DFT results

[HSE06 ΔSCF on r²SCAN+rVV10 geometries] Si(100)-(2×1):H,OH with one of each on every dimer and all OH along the same edge of the row, N atom (in C12H31MoN4; bonded to H, 2 C and Mo; donating an H bond to O) of reacted Mo(NtBu)2(NMe2)2 (turned into C12H31MoN4 (with H from the slab, on O)), at a coverage of 0.42/nm² (remark: not checked against measurements; the surface is metastable, as it has a lower form; other products may be lower): ΔEB(N 1s) vs. N bonded to 2 C and Mo in gas-phase Mo(NtBu)2(NMe2)2 = 1.36 eV
[DFT (PBEsol)] the Σ83 (735)[11-2] symmetric tilt grain boundary in rock-salt ZrN (remark: not checked against measurements): ideal work of separation = 3.05 J m⁻²
[hybrid DFT (HSE06)] diamond-cubic Ge (Fd3̄m, #227), Si-vacancy complex (VGe–SiGe), spin magnetic moments of 2 and 1 μB in charge states -2 and -3, respectively (remark: the spin is unsure; the pair isn't bound at some charges; other motions may carry the capture; depends on the cell's size; such barriers missed their lab check, and real ones can be far lower): Marcus activation energy for hole capture by the defect in charge state -3 = 0.94 eV
[harmonic transition-state theory on rev-vdW-DF2] oxygen loss from adsorbed O₃ (O₃* → O₂* + O*) on the Rh(211) slab carrying 1.7 preadsorbed C5H4Me groups per nm², 1.78 nm² surface supercell (remark: this method missed its lab check on clean surfaces' barriers; the layer has a lower arrangement that the search missed; no saddle was found on the path): log10 of the reactive sticking coefficient at 300 °C, neglecting site blocking by the layer = 0.0
[optB88-vdW//rev-vdW-DF2] N₂H₄* dissociation to NH₂NH* + H* on CH₂CHCH₂/Ir(211) with 1.8 CH₂CHCH₂ species/nm², 1.09 nm² surface supercell (remark: the same calculation in rev-vdW-DF2 missed its lab check on clean surfaces' barriers; any barrier to entering the layer is left out): apparent activation energy relative to the gas-phase reactant = -0.94 eV
[HSE06 on r²SCAN+rVV10 geometries] monoclinic (P21/c) HfO2 with Ca on 3.12% of the cation sites and Ta on 6.25% of the cation sites, stress-free, one quasi-random Hf29Ta2CaO64 cell (remark: not checked against measurements): calculated VBM–CBM gap (counting any defect levels) = 5.27 eV
[HSE06 on r²SCAN geometries] amorphous In-Zn-O with In:Zn = 2:1, O atom (bonded to 4 In; 3.71 Å from the defect) at an O vacancy (charge +2; the missing O was bonded to 2 In and 2 Zn; nearest metals Zn at 2.1 Å, In at 2.4 Å, Zn at 2.5 Å, In at 2.7 Å and In at 3.2 Å) (remark: such values missed their lab check; a learned potential made the glass; the sign means little, as η is near 1): ¹⁷O quadrupolar coupling constant C_Q = 2.14 MHz
[DD-PBE0 on HSE06 geometries] corundum (Al₂O₃), Cd at the Al position (CdAl), Q = +1, S = 1, ~C3: total spin population on the Al atoms = -0.04 electrons, total spin population on the Cd atoms = 0.23 electrons, total spin population on the O atoms = 1.80 electrons
[hybrid DFT (HSE06)] monoclinic ZrO₂, Nb–N defect pair (NbZr–NO), most stable configuration of each charge state (remark: the pair may not be bound; the supercell may bias an open shell's anisotropy; not checked against measurements): algebraically smallest eigenvalue of Pij, the elastic dipole tensor, in the -2 charge state with EF at the valence-band edge (positive if the crystal expands) = -1.0 eV, second-largest principal value of the elastic dipole tensor Pij at q = -2 with the Fermi level at the valence band edge (positive sign for expansion) = 2.2 eV, maximum principal elastic dipole, charge -2, EF − E_VBM = 0 (positive for expansion) = 10.1 eV
[DFT (LDA)] (Zn, Mo) co-doped layered hexagonal AlN with 25% Zn and 8.33% Mo on the cation sites, layers held flat, unstressed, disorder represented by a single Al₃₂Zn₁₂Mo₄N₄₈ quasirandom cell (remark: not checked against measurements; an electronic state is unsure): a-axis lattice constant = 3.314 Å, unit-cell dimension along the c axis = 4.271 Å
[r²SCAN+rVV10] 3-atom Co cluster on bare bixbyite In₂O₃(111), lowest-energy structure found, surface reactions included (remark: this method missed its lab check; it reacts with the surface, and a lower structure may well be missing; its magnetic state differs between methods; the reference is hcp Co, though this method puts fcc lower): energy per metal atom referenced to the bulk phase of the metal = 1.27 eV
[DFT (r2SCAN)] wurtzite GaN (P63mc), In on Ga's site next to interstitial F, charge -1 (remark: such values missed their lab check): initial-state N 1s core-level shift (CLS) in binding energy vs. pristine bulk, mean over 2 atoms 1.9 Å from the defect centre = -0.90 eV, N 1s binding energy shift relative to defect-free bulk in the initial-state approximation (single atom 2.6 Å from the defect centre) = -0.72 eV, initial-state N 1s BE shift vs. pristine bulk (one atom at 2.9 Å from the defect center, lower-valued of 2 distinct environments there) = -0.66 eV, initial-state ΔEB(N 1s) w.r.t. perfect crystal (one atom at r = 2.9 Å from defect center, higher-valued of 2 site types at this r) = -0.45 eV, N 1s binding energy shift relative to defect-free bulk in the initial-state approximation (single atom 3.1 Å from the defect centre) = -0.44 eV, initial-state N 1s core-level shift (CLS) in binding energy vs. pristine bulk, mean over 2 atoms 3.5 Å from the defect centre = -0.75 eV